Simulation summary

formula & symmetry & method & result \\
\hline
ordered Ba$_{0.125}$Sr$_{0.875}$TiO$_3$ & Pm-3m & r2SCAN meta-GGA & separation between the STH level and the top of the valence band 0.93 eV; self-trapping energy of the hole polaron 0.20 eV \\
Hf$_{15}$OsGe$_{16}$ & Cm & DFT (PBEsol) & atomic volume 17.7 Å³/atom \\
NbSi$_{15}$B$_8$P$_8$ & C2 & HSE06 hybrid DFT & calculated bandgap 0.74 eV \\
PbTeSe3 & Pnma & r2SCAN+rVV10 & D$_{calc}$ 6.85 g/cm^3; E$_{hull}$ (compound itself excluded from the hull) 7 meV per atom; cohesive energy 3.01 eV per atom \\